DFT results

DFT (r2SCAN) run on La2AlInSe4 (Pm, No. 6) finished: energy of mixing from LaInSe2 and LaAlSe2 in the Pmc21 structure = 9.449 meV/atom